First-principles data

Within HSE06-D3//r²SCAN+rVV10, O2/hydroxylated bixbyite Y2O3(111), bridging OH density 3.1 nm⁻² (coverage 0.52 per nm², intact) (remark: not checked against measurements; the gap nearly closes, so it's sensitive to the cell and method) is found to have an adsorption energy (negative if bound) of -0.12 eV.